DFT results

formula & symmetry & theory & remark & result & experimental value \\
\hline
BaZnSiS4 & I222 & DFT-HSE06 & - & theoretical E_g (direct) 4.24 eV & - \\
LiHf2N3 & Cmcm & DFT-r2SCAN & - & density 8.36 g/cm3; cohesive energy (E_coh) 6.44 eV atom⁻¹ & - \\
cubic thallium niobium sulfide (Tl₃NbS₄) & I4̄3m & DFT-PBE & - & ΔE_f -0.68 eV atom⁻¹ & - \\
EuPdAl2 & Cmcm & DFT-r2SCAN & - & rigidity modulus 35 GPa; Young's modulus 89 GPa & - \\
Ti4Os7Si6 & Im-3m & DFT-PBE & - & density 11.38 g/cm3; ΔE vs. competing phases 87 meV atom⁻¹; cohesive energy (E_coh) 6.87 eV atom⁻¹; DOS at the Fermi level 0.31 per eV per atom & - \\
rhombohedral intermetallic TiBe₃ & R3̄m & DFT-PBE & - & density 3.04 g/cm3; ΔE vs. competing phases -4 meV atom⁻¹; cohesive energy (E_coh) 4.32 eV atom⁻¹; DOS at the Fermi level 0.42 per eV per atom & density 3.008 g/cm³ (X-ray density) \\
cubic yttrium scandium fluoride (YScF₆) & Fm3̄m & r2SCAN+U & - & ΔE_f -4.33 eV atom⁻¹ & - \\
monoclinic intermetallic Pd₃Au₂ & C2/m & r2SCAN+rVV10 & the magnetic order is undecided & largest atomic magnetic moment 0.11 μB; μ_0M 0.05 T; absolute spin polarisation at the Fermi level 33 %; energy of the lowest non-ferromagnetic order relative to the ferromagnetic state 1 meV per magnetic atom & - \\